Computed values

monoclinic SrMgSi2O6 in C2/c / r2SCAN+U, at the ground state's structure / estimated energy gap from the Eu²⁺ 5d level to the bottom of the conduction band 0.27 eV